First-principles data

methylated a-SiO$_2$ representing SiOCH, with surface densities of 2.8 nm⁻² for Si-CH$_3$ and 1.4 nm⁻² for OH, reaction O-H* + Ru(acac)2(CO)2 → O-Ru(acac)(CO)2* + Hacac (Ru(acac)2(CO)2 = bis(acetylacetonato)dicarbonylruthenium) at a full inhibitor layer of bis(dimethylamino)dimethylsilane (bound by SiMe2(NMe2)2 + H* → SiC4H12N* + C2H7N; 0.7 per nm²), 1.45 nm² cell, gas at 10 Pa by transition-state theory on r²SCAN+rVV10 (remark: not checked against measurements; from a constrained structure, not a true saddle; one patch of a glass that a learned potential made; the slab may have a lower form; with estimated vibrations) => base-10 logarithm of the per-site net rate in s⁻¹ at 150 °C, assuming no competing reactions -15.1, base-10 logarithm of the per-site net rate in s⁻¹ at 250 °C, assuming no competing reactions -11.7, base-10 logarithm of the per-site net rate in s⁻¹ at 350 °C, assuming no competing reactions -9.5
Ru(0001) (clean surface), reaction Ru(cymene)(chd) → C16H21Ru* + H* (by C-H scission; Ru(cymene)(chd) = (1,3-cyclohexadiene)(p-cymene)ruthenium) at a full inhibitor layer of butanethiol (bound by BuSH → C4H9S* + ½ H2; 5.7 per nm²), less one molecule per cell,, 1.57 nm² cell, gas at 10 Pa by transition-state theory on r²SCAN+rVV10 (remark: not checked against measurements; an unconfirmed saddle; assumes that the H is carried off; with estimated vibrations) => base-10 logarithm of the per-site net rate in s⁻¹ at 150 °C, assuming no competing reactions -5.0, base-10 logarithm of the per-site net rate in s⁻¹ at 250 °C, assuming no competing reactions -4.6, base-10 logarithm of the per-site net rate in s⁻¹ at 350 °C, assuming no competing reactions -4.3
amorphous Al$_2$O$_3$ surface bearing 7.2 OH groups per nm², reaction O-H* + MoO2Br2 → O-MoO2Br* + HBr at a full inhibitor layer of bis(dimethylamino)dimethylsilane (bound by SiMe2(NMe2)2 + H* → SiC4H12N* + C2H7N; 1.8 per nm²), less one molecule per cell,, 1.11 nm² cell, gas at 10 Pa by transition-state theory on r²SCAN+rVV10 (remark: not checked against measurements; one patch of a glass that a learned potential made; the slab has a lower form; with estimated vibrations) => base-10 logarithm of the per-site net rate in s⁻¹ at 250 °C, assuming no competing reactions 4.1, base-10 logarithm of the per-site net rate in s⁻¹ at 400 °C, assuming no competing reactions 4.0, base-10 logarithm of the per-site net rate in s⁻¹ at 550 °C, assuming no competing reactions 3.6
W(110) (clean surface), reaction MoO2Cl2 → MoO2Cl* + Cl* at a full inhibitor layer of butanethiol (bound by BuSH → C4H9* + S* + ½ H2; 2.7 per nm²), less one molecule per cell,, 1.48 nm² cell, gas at 10 Pa by transition-state theory on rev-vdW-DF2//r²SCAN+rVV10 (remark: not checked against measurements; an upper limit; with estimated vibrations) => base-10 logarithm of the per-site net rate in s⁻¹ at 250 °C, assuming no competing reactions 4.2, base-10 logarithm of the per-site net rate in s⁻¹ at 400 °C, assuming no competing reactions 4.2, base-10 logarithm of the per-site net rate in s⁻¹ at 550 °C, assuming no competing reactions 4.1
amorphous HfO$_2$ surface bearing 6.7 OH groups per nm², reaction O-[C3H9Si]* + Hf(MeCp)2Me(OMe) → O-Hf(MeCp)2(OMe)* + [C3H9Si]Me (Hf(MeCp)2Me(OMe) = methoxo(methyl)bis(methylcyclopentadienyl)hafnium) at a full inhibitor layer of (dimethylamino)trimethylsilane (bound by SiMe3(NMe2) + H* → SiC3H9* + C2H7N; 2.5 per nm²), 1.19 nm² cell, gas at 10 Pa by transition-state theory on r²SCAN+rVV10 (remark: not checked against measurements; a higher saddle may lie on the way; a spectator ligand has slipped on or left its metal; an unconfirmed saddle; one patch of a glass that a learned potential made; with estimated vibrations) => base-10 logarithm of the per-site net rate in s⁻¹ at 150 °C, assuming no competing reactions -38.7, base-10 logarithm of the per-site net rate in s⁻¹ at 250 °C, assuming no competing reactions -32.1, base-10 logarithm of the per-site net rate in s⁻¹ at 350 °C, assuming no competing reactions -27.6
amorphous Si3N4 with 4.3 NH2 and 4.3 NH per nm², reaction NH2* + Hacac → acac* + NH3 (Hacac = acetylacetone (enol)), 1.16 nm² cell, gas at 10 Pa by transition-state theory on ωB97M-V//r²SCAN+rVV10 (remark: r2SCAN+rVV10 missed its lab check on sticking probabilities; a higher saddle may lie on the way; an upper limit; its edge-sharing tetrahedra may be unusually reactive; one patch of a glass that a learned potential made; the slab has a lower form) => base-10 logarithm of the per-site net rate in s⁻¹ at 150 °C, assuming no competing reactions -4.1, base-10 logarithm of the per-site net rate in s⁻¹ at 250 °C, assuming no competing reactions -3.6, base-10 logarithm of the per-site net rate in s⁻¹ at 350 °C, assuming no competing reactions -3.3, base-10 logarithm of the per-site net rate in s⁻¹ at 450 °C, assuming no competing reactions -3.1
Mo(110) (clean surface), reaction [CH3O3S]* + MoCl5 → Cl* + [CH3O3S]MoCl4* at a full inhibitor layer of methanesulfonic acid (bound by MeSO3H → CH3SO3* + ½ H2; 5.9 per nm²), less one molecule per cell,, 1.54 nm² cell, gas at 10 Pa by transition-state theory on r²SCAN+rVV10 (remark: not checked against measurements; each molecule is taken to wait as the bound ion; from a constrained structure, not a true saddle; the adsorbed precursor is ionized, so this holds only at about one per cell; the product can fall back, so it assumes a further step that takes 1 s; the reference layer relaxed to a lower form; the top may be a constrained point on the way into the layer; with estimated vibrations) => base-10 logarithm of the per-site net rate in s⁻¹ at 250 °C, assuming no competing reactions -10.2, base-10 logarithm of the per-site net rate in s⁻¹ at 400 °C, assuming no competing reactions -8.2, base-10 logarithm of the per-site net rate in s⁻¹ at 550 °C, assuming no competing reactions -6.9
Cu(111) (clean surface), reaction HfCp(NMe2)3 → Hf(C5H5)(NMe2)2* + NMe2* (HfCp(NMe2)3 = (cyclopentadienyl)tris(dimethylamido)hafnium) at a full inhibitor layer of iodoethane (bound by EtI → C2H5* + I*; 2.7 per nm²), 1.48 nm² cell, gas at 10 Pa by transition-state theory on rev-vdW-DF2//r²SCAN+rVV10 (remark: not checked against measurements; a structure isn't fully relaxed; from a constrained structure, not a true saddle; the final products' energy is unknown; the inhibitors move aside, over an unknown barrier; with estimated vibrations) => base-10 logarithm of the per-site net rate in s⁻¹ at 150 °C, assuming no competing reactions -21.9, base-10 logarithm of the per-site net rate in s⁻¹ at 250 °C, assuming no competing reactions -18.8, base-10 logarithm of the per-site net rate in s⁻¹ at 350 °C, assuming no competing reactions -16.6